First-principles data

At the DFT-PBEsol level, a (010) slab of CoPTi (Pnma) (d_slab = 7.0 Å) shows a work function of 4.43 eV.

At the DFT-r2SCAN level, the (11-20) surface of Ti4AuInC2 (P-6m2) (7.7 Å film) shows a work function of 3.51 eV.

According to DFT-r2SCAN, a (001) slab of InNi8Sn2 (Immm) (d_slab = 10.9 Å) has a work function of 4.62 eV.

According to HSE12, a (101) slab of CuRh (I4_1/amd) (d_slab = 9.9 Å) has a work function of 4.90 eV.

At the DFT-PBEsol level, a (110) slab of HfMgPt2Sb2 (I-42d) (d_slab = 8.9 Å) shows a work function of 4.21 eV.

According to DFT-PBEsol, a (11-20) slab of C2Y3 (R-3m) (d_slab = 9.0 Å) has a work function of 2.70 eV.

At the DFT-r2SCAN level, a (10-10) slab of Ag6LaSr2 (P6/mmm) (d_slab = 7.1 Å) shows a work function of 3.30 eV.

According to DFT (LDA), the (110) surface of MnCoPtGa (F-43m) (6.3 Å film) has a work function of 4.87 eV.

According to DFT-HSE06, a (100) slab of Ag2AlAu5 (Pbam) (d_slab = 8.4 Å) has a work function of 4.58 eV.

At the DFT-HSE06 level, a (010) slab of Ag4PdSn (C2/m) (d_slab = 4.3 Å) shows a work function of 4.21 eV.

At the r2SCAN+D3(BJ)-ATM level, an atomically thin sheet of F3OOs (Cmcm) (2-layer stack) shows a work function of 7.87 eV.

According to DFT-PBEsol, a (010) slab of GaPtSc (Pnma) (d_slab = 6.5 Å) has a work function of 4.41 eV.